With r²SCAN+rVV10, we obtain for the reaction PH* → P* + H* (decomposition of an adsorbed fragment; the group's H moves to a surface Ge atom that is bonded to its site) bridging neighbouring atoms of two dimers in one row (Ge and Ge) on otherwise clean Si(001)-2×1, with its top layer of Ge (2.36 nm² cell) (remark: other bonds change too; the surface rearranged as it relaxed) a H-Ge distance at the transition state (a bond that the reaction forms) of 1.65 Å, a P-H distance at the transition state (a bond that the reaction breaks) of 2.26 Å and a lower bound on the transition state's imaginary frequency of 602 cm-1.